First-principles data

Hf$_2$Ir$_3$In$_2$ (R$\bar{3}$m) by r2SCAN → unscreened plasma energy of free electrons 3.73 eV, least unscreened plasma energy over polarisations 3.58 eV, lowest plasmon 13.15 eV, sunlight absorbed by an opaque piece 51 %, daylight through a 10 nm film 28 %, width of hyperbolic range 0.00 eV
Ni$_8$ZnGe$_2$ (Immm) by r2SCAN → unscreened plasma energy of free electrons 3.60 eV, least unscreened plasma energy over polarisations 3.06 eV, lowest plasmon 16.74 eV, plasmonic quality −ε1/ε2 at 633 nm 0.63, sunlight absorbed by an opaque piece 35 %, daylight through a 10 nm film 29 %
Dy$_5$Si$_3$C (P6$_3$/mcm) by r2SCAN → unscreened plasma energy of free electrons 1.97 eV, least unscreened plasma energy over polarisations 1.19 eV, lowest plasmon 14.98 eV, sunlight absorbed by an opaque piece 53 %, daylight through a 10 nm film 28 %, width of hyperbolic range 0.00 eV
Sc$_6$RhCu$_5$ (Cmmm) by r2SCAN → unscreened plasma energy of free electrons 4.55 eV, least unscreened plasma energy over polarisations 4.25 eV, lowest plasmon 12.93 eV, plasmonic quality −ε1/ε2 at 633 nm 0.50, sunlight absorbed by an opaque piece 40 %, daylight through a 10 nm film 52 %
Fe$_2$AlB$_2$ (P4/mbm) by r2SCAN → unscreened plasma energy of free electrons 2.58 eV, least unscreened plasma energy over polarisations 2.30 eV, sunlight absorbed by an opaque piece 51 %, daylight through a 10 nm film 27 %, mean interband ε2 from 800 to 2500 nm 20
Y6BiAs2S3 (C2/m) by r2SCAN → unscreened plasma energy of free electrons 3.67 eV, least unscreened plasma energy over polarisations 3.06 eV, lowest plasmon 16.63 eV, sunlight absorbed by an opaque piece 57 %, daylight through a 10 nm film 61 %, width of hyperbolic range 0.00 eV
Ba$_2$Mg$_4$SnGe$_3$ (P$\bar{4}$m2) by r2SCAN → unscreened plasma energy of free electrons 4.22 eV, least unscreened plasma energy over polarisations 0.46 eV, lowest plasmon 11.70 eV, sunlight absorbed by an opaque piece 50 %, daylight through a 10 nm film 27 %, width of hyperbolic range 0.97 eV
Y$_2$CrZnC (P4/mmm) by r2SCAN → unscreened plasma energy of free electrons 2.92 eV, least unscreened plasma energy over polarisations 2.70 eV, lowest plasmon 14.21 eV, sunlight absorbed by an opaque piece 53 %, daylight through a 10 nm film 27 %, width of hyperbolic range 0.00 eV
Sc$_6$In$_2$ON (Fm$\bar{3}$m) by r2SCAN → unscreened plasma energy of free electrons 3.05 eV, lowest plasmon 0.67 eV, width of clear window above plasmon 0.00 eV, sunlight absorbed by an opaque piece 52 %, daylight through a 10 nm film 25 %, mean interband ε2 from 800 to 2500 nm 9.5
Y$_4$SiTe$_2$Se (P2/m) by r2SCAN+rVV10 → unscreened plasma energy of free electrons 3.59 eV, least unscreened plasma energy over polarisations 2.88 eV, lowest plasmon 16.12 eV, sunlight absorbed by an opaque piece 61 %, daylight through a 10 nm film 49 %, width of hyperbolic range 0.22 eV
Sr$_2$PtAl (Amm2) by r2SCAN → unscreened plasma energy of free electrons 3.66 eV, least unscreened plasma energy over polarisations 2.14 eV, lowest plasmon 6.67 eV, plasmonic quality −ε1/ε2 at 633 nm 0.57, sunlight absorbed by an opaque piece 42 %, daylight through a 10 nm film 48 %
ordered CoGa$_{0.25}$Al$_{0.75}$ (Pmmm) by r2SCAN → unscreened plasma energy of free electrons 4.08 eV, least unscreened plasma energy over polarisations 3.64 eV, sunlight absorbed by an opaque piece 49 %, daylight through a 10 nm film 28 %, mean interband ε2 from 800 to 2500 nm 22
SrZn$_2$InSn (I4mm) by r2SCAN → unscreened plasma energy of free electrons 4.67 eV, least unscreened plasma energy over polarisations 3.13 eV, lowest plasmon 11.54 eV, sunlight absorbed by an opaque piece 43 %, daylight through a 10 nm film 18 %, width of hyperbolic range 0.22 eV
Sc2PdGa2 (C2/m) by r2SCAN → unscreened plasma energy of free electrons 3.18 eV, least unscreened plasma energy over polarisations 2.18 eV, lowest plasmon 13.87 eV, plasmonic quality −ε1/ε2 at 633 nm 0.25, sunlight absorbed by an opaque piece 42 %, daylight through a 10 nm film 35 %
Tm4Ir7Ge6 (Im-3m) by r2SCAN → unscreened plasma energy of free electrons 2.62 eV, lowest plasmon 17.83 eV, sunlight absorbed by an opaque piece 54 %, daylight through a 10 nm film 20 %, mean interband ε2 from 800 to 2500 nm 11
Y$_2$Cu$_3$Al (Fmmm) by r2SCAN → unscreened plasma energy of free electrons 4.53 eV, least unscreened plasma energy over polarisations 4.31 eV, lowest plasmon 12.86 eV, plasmonic quality −ε1/ε2 at 633 nm 1.5, sunlight absorbed by an opaque piece 29 %, daylight through a 10 nm film 50 %
Ta$_{12}$Sn$_3$As (Pmmm) by r2SCAN → unscreened plasma energy of free electrons 3.22 eV, least unscreened plasma energy over polarisations 3.15 eV, lowest plasmon 19.90 eV, sunlight absorbed by an opaque piece 43 %, daylight through a 10 nm film 17 %, width of hyperbolic range 0.00 eV
ZrWSi (Pnma) by r2SCAN → unscreened plasma energy of free electrons 3.29 eV, least unscreened plasma energy over polarisations 2.91 eV, lowest plasmon 19.98 eV, sunlight absorbed by an opaque piece 45 %, daylight through a 10 nm film 21 %, width of hyperbolic range 0.00 eV
PdAuBi$_2$ (P$\bar{3}$m1) by r2SCAN → unscreened plasma energy of free electrons 6.29 eV, least unscreened plasma energy over polarisations 5.29 eV, lowest plasmon 12.12 eV, plasmonic quality −ε1/ε2 at 633 nm 0.80, sunlight absorbed by an opaque piece 28 %, daylight through a 10 nm film 24 %
BaAgZnGa$_2$ (I$\bar{4}$m2) by r2SCAN → unscreened plasma energy of free electrons 4.79 eV, least unscreened plasma energy over polarisations 4.51 eV, lowest plasmon 11.18 eV, plasmonic quality −ε1/ε2 at 633 nm 0.16, sunlight absorbed by an opaque piece 38 %, daylight through a 10 nm film 25 %
Ta$_7$Mo$_5$ (Cmmm) by r2SCAN → unscreened plasma energy of free electrons 6.67 eV, least unscreened plasma energy over polarisations 5.59 eV, lowest plasmon 14.78 eV, plasmonic quality −ε1/ε2 at 633 nm 0.04, sunlight absorbed by an opaque piece 35 %, daylight through a 10 nm film 20 %
AgIn$_2$ (Cmmm) by r2SCAN → unscreened plasma energy of free electrons 8.37 eV, least unscreened plasma energy over polarisations 7.56 eV, lowest plasmon 11.05 eV, plasmonic quality −ε1/ε2 at 633 nm 1.3, sunlight absorbed by an opaque piece 17 %, daylight through a 10 nm film 17 %
CaLa$_2$Mg$_9$ (R$\bar{3}$m) by r2SCAN → unscreened plasma energy of free electrons 3.11 eV, least unscreened plasma energy over polarisations 3.04 eV, lowest plasmon 10.40 eV, plasmonic quality −ε1/ε2 at 633 nm 0.94, sunlight absorbed by an opaque piece 29 %, daylight through a 10 nm film 30 %
LaZn2P2 (P-3m1) by r2SCAN → unscreened plasma energy of free electrons 3.97 eV, least unscreened plasma energy over polarisations 1.55 eV, lowest plasmon 14.86 eV, sunlight absorbed by an opaque piece 58 %, daylight through a 10 nm film 44 %, width of hyperbolic range 0.65 eV